compound & symmetry & case & functional & remark & result & observed \\
\hline
GeSi2N4 & #6 & neutral N vacancy defect (VN) (site 8 of 8), 28-atom cell, from the pure elements & GGA-PBEsol & doubtful & E_form 5.64 eV & - \\
aluminum oxide chloride & #59 & P-for-O substitution (PO), 1 in 8 & r2SCAN+D4 & - & cell spin magnetic moment 1 μ_B; maximum local spin moment 0.318 μ_B & - \\
SnGeSi2O8 & #5 & - & GGA-PBEsol & - & compression modulus 14 GPa & - \\
Al2NP (11-20) surface & #160 & 6.9 Å film & PET-OMat-S+D3(BJ) (machine-learned potential) & - & surface energy per unit area 0.82 J/m² & - \\
YZnAsO (100) surface & #129 & 7.9 Å film & GGA-PBEsol & - & ionisation energy 3.70 eV & - \\
ZrTiSe4 & - & 2D slab & GGA-PBEsol & - & unit cell dimension a 3.599 Å; cell parameter along the b axis 6.249 Å; average nearest-neighbor distance 2.574 Å; geometric thickness (center to center of the outermost atoms) 3.192 Å; mean interatomic distance between selenium and its 3 nearest neighbouring atoms 2.606 Å & - \\
NbW (010) surface & #67 & 9.1 Å film & GGA-PBEsol & - & electronic density of states near the Fermi level (within about 0.2 eV) 0.852 states/eV per atom & - \\
zinc orthosilicate-II & - & neutral Zn vacancy defect (VZn), 28-atom cell & r²SCAN & - & theoretical maximum bandgap in the neighbourhood of the Fermi energy 3.482 eV; theoretical energy gap between occupied and unoccupied states 0.000 eV & undoped Zn2SiO4 (willemite, R-3): band gap 5.4 eV \\
WMn2Sn (110) surface & #225 & 6.5 Å film & r²SCAN & doubtful & vacuum work function 4.57 eV & - \\
MoTe4Br & #2 & 2D slab, 2 layers & r²SCAN & - & CBM effective mass 0.40 m_e & - \\
Ta3NbAs3P & #5 & - & r²SCAN & doubtful & theoretical energy gap between occupied and unoccupied states 0.147 eV & - \\
4H-carborundum & - & neutral C vacancy defect (VC) (site 1 of 2), 72-atom cell, Si-rich & r2SCAN+rVV10 & doubtful: it includes the strain energy of another functional's geometry & E_form 4.60 eV & - \\